Simulation summary

MgAl$_2$O$_4$ (I4$_1$/amd), Cd$_\text{Mg}$, 1 out of 4 | vdW-DF2 | calculated largest gap near E$_F$ 4.539 eV | calculated HOMO-LUMO energy gap ΔE$_{HL}$ 4.539 eV
α-cristobalite BeF2 (P41212), (001) surface, 6.6 Å film | DFT-HSE06 | calculated E$_{gap}$ 9.10 eV
Hf$_5$Fe$_4$Zn (P4/mmm) | DFT-r2SCAN | ΔE$_f$ -0.14 eV/atom
rhombohedral Bi2Se3 (R-3m) | rVV10 | calculated HOMO-LUMO energy gap ΔE$_{HL}$ 0.120 eV
Ag$_3$Hg$_2$In$_3$Se$_8$ (P$\bar{4}$) | rMS-RPBEl | calculated E$_{gap}$ 0.00 eV
In$_5$GaSe$_3$S$_3$ (P3m1), Te$_\text{Se}$ (site 3 of 3), 8.33% Te doping | HSE06+D3 | calculated largest gap near E$_F$ 1.425 eV | calculated HOMO-LUMO energy gap ΔE$_{HL}$ 1.425 eV
MoCrC$_2$ (P$\bar{3}$m1) | DFT-r2SCAN | lattice parameter a 5.662 Å | c 5.451 Å
(010) MgCd$_2$STe$_2$ surface (Imm2), t$_{film}$ = 6.6 Å | DFT-HSE06 | calculated smallest direct gap 2.548 eV
Rb$_2$CaCl$_2$I$_2$ (I4/mmm), V$_\text{Cl}^{×}$, 35 atoms/cell | DFT (LDA) | net spin magnetisation per cell 1 μB | maximum spin magnetic moment on a single atom 0.356 μB
Sc$_2$GeS (R$\bar{3}$m) | DFT-r2SCAN | lattice parameter a 3.784 Å | c 18.86 Å
FrCoBr$_3$ (P6$_3$/mmc), V$_\text{Co}^{×}$, 30-atom supercell, referenced to the pure elements | BEEF-vdW (remark: doubtful: it includes the strain energy of another functional's geometry) | formation energy E$_f$ 1.10 eV
(11$\bar{2}$0) BaPd$_2$Au surface (R$\bar{3}$m), t$_{film}$ = 11.6 Å | SCAN+rVV10 | density of states within about 0.2 eV of the Fermi energy 0.367 states/eV per atom
TaNb$_3$Mo$_4$ (Pmmm), V$_\text{Mo}^{×}$ (next to 4 Nb and 4 Ta), 32-atom supercell, referenced to the pure elements | r2SCAN+SOC (remark: doubtful: it includes the strain energy of another functional's geometry) | formation energy E$_f$ 3.38 eV
Zr$_2$PdPt$_3$Si$_4$ (C222) | GAM (remark: doubtful: it includes the strain energy of another functional's geometry) | ΔE$_f$ -0.86 eV/atom
Ba2CuO3 (Immm), S substituting for O (next to 2 Cu), 1 in 15 | DFT-r2SCAN | lattice parameter a 3.866 Å | b-axis length 4.188 Å | c 13.15 Å | ⟨d$_{NN}$⟩ (dopant site, 2-fold coordination) 2.269 Å | relative change in mean atomic volume 4.214 %
(100) TiTaMo$_4$ surface (Cmmm), t$_{film}$ = 4.4 Å | DFT-PBEsol | WF 4.55 eV
VPtSe3Te (Pm), sheet, 2L | TM | density of states within about 0.2 eV of the Fermi energy 0.258 states/eV per atom | spin polarization near the Fermi level 60.19 % | maximum spin magnetic moment on a single atom 1.181 μB
MgAcReO6 (P312), (11-20) surface, 10.5 Å film | HSEsol | conduction band minimum below the vacuum level 5.24 eV
NbSe2I2, neutral Se vacancy (site 1 of 2) in a sheet, 30-atom cell | DFT-r2SCAN (remark: doubtful) | valence band maximum below the vacuum level 5.43 eV
Pb4Cd3SnSe8 (Pm), neutral Cd vacancy (site 3 of 3), 32-atom cell | DFT-r2SCAN | calculated largest gap near E$_F$ 0.482 eV | calculated HOMO-LUMO energy gap ΔE$_{HL}$ 0.000 eV
ScPtAl (Pnma) | HSE12s+SOC | calculated E$_{gap}$ 0.00 eV
In$_3$P$_2$Sb (Cm) | DFT-PBEsol | ΔE$_f$ -0.11 eV/atom
LaBi$_2$O$_4$I (P4/mmm), V$_\text{I}^{×}$, 32 atoms/cell | DFT-r2SCAN | avg. 1NN radial relaxation around the defect (+ outward, − inward) 0.006 Å | largest displacement of a host atom 0.013 Å
(110) RhCo$_4$Ga$_5$ surface (P4/mmm), t$_{film}$ = 8.2 Å | DFT-PBEsol | E$_{surf}$ 1.64 J m⁻²
TaNbSn (I4mm) | DFT-PBEsol | lowest q = 0 optical phonon frequency ν$_{opt}$ (minus sign if imaginary) 152.5 1/cm
Sc$_2$Pd$_9$Te (P4/mmm), Se$_\text{Te}$, 1 out of 4 | DFT-PBEsol | ΔE$_{sub}$ 0.75 eV
(100) RbAgHgTe$_2$ surface (C2/m), t$_{film}$ = 6.9 Å | DFT-r2SCAN | avg. NN distance r$_{NN}$ 2.962 Å | distance between the top and bottom atomic planes of the slab 4.109 Å | separation of the closest pair of atoms 2.788 Å
LiMn3S4F2 (P-3m1), Ge substituting for Mn (next to 3 F and 3 S), 1 in 9 | PBEsol+DMFT | largest screened d-shell local moment in the paramagnetic phase 4.648 μB | largest unscreened (instantaneous) d-shell local moment 4.683 μB
CoPt3 (Pm-3m), Zn substituting for Co, 1 in 8 | DFT-HSE06 (remark: doubtful) | net spin magnetisation per cell 22.75 μB
(100) Ga$_3$NAsSb surface (Imm2), t$_{film}$ = 5.6 Å | r2SCAN+SOC (remark: doubtful: the gap is so narrow that the bands may be crossed or inverted) | calculated E$_{gap}$ 0.03 eV
La2Pt3NiGa4 (P-4m2), neutral Ga interstitial, 30-atom cell | r2SCAN+rVV10 | density of states within about 0.4 eV of the Fermi energy 0.557 states/eV per atom
PtAu3 (Pmmm), (110) surface, 9.3 Å film | DFT-r2SCAN | density of states within about 0.2 eV of the Fermi energy 0.397 states/eV per atom